Simulation summary

formula & symmetry & case & theory & heat of solution of arsenic on the carbon sublattice [eV] & solution energy of As on the C site at saturation [eV] & ΔV per As-for-C substitution [Å³] \\
\hline
rhombohedral TaTiC$_2$ & R$\bar{3}$m, rhombohedral & isolated As solute atom & r²SCAN & 2.35 & 3.15 & 12.8 \\
orthorhombic NbTi$_2$C$_3$ & Pnma, orthorhombic & isolated As solute atom & r²SCAN & 1.63 & 2.58 & 12.6 \\
AlV$_4$C$_3$ MAX phase & P6$_3$/mmc, hexagonal & isolated As solute atom & r²SCAN & 3.37 & 4.43 & 13.1 \\